First-principles data

When the (201) LiFeO2 surface (space group P41212) is calculated with r2SCAN+U, the surface energy γ is 1.22 J/m².
When the (01-12) Bi15Sc16TaS48 surface (space group R3) is calculated with DFT (r2SCAN) (remark: may be polar), the surface energy γ is 0.38 J/m².
We ran r2SCAN+rVV10 on the (001) ordered Hg0.25Cd0.75Te surface (space group I-42m) and found that its surface energy γ is 0.44 J/m².
When the (11-20) ordered Hf0.25Zr0.75 surface (space group P6/mmm) is calculated with DFT (r2SCAN), the surface energy γ is 1.93 J/m².
When the (20-23) ScAuSi surface (space group P-6m2) is calculated with DFT (r2SCAN), the surface energy γ is 1.51 J/m².
When the (100) tetragonal PbTiO3 surface is calculated with DFT (r2SCAN), the surface energy γ is 0.82 J/m².
When the (100) Cu3Au-type MnPd3 surface is calculated with DFT (r2SCAN), the surface energy γ is 1.72 J/m².
We ran DFT (r2SCAN) on the (111) surface of CoGa2 (space group P4/mmm) and found that its surface energy γ is 1.30 J/m².
We ran r2SCAN+rVV10 on the (100) Mo3Ni3N surface (space group Fd-3m) and found that its surface energy γ is 3.24 J/m².
We ran DFT (r2SCAN) on the (131) TaWB surface (space group Cmcm) and found that its surface energy γ is 3.67 J/m².
We ran DFT (r2SCAN) on the (201) surface of CuMgInTe3 (space group Cm) (remark: may be polar) and found that its surface energy γ is 0.40 J/m².
When the (211) Tb2MgGe2 surface (space group P4/mbm) is calculated with DFT (PBEsol), the surface energy γ is 1.32 J/m².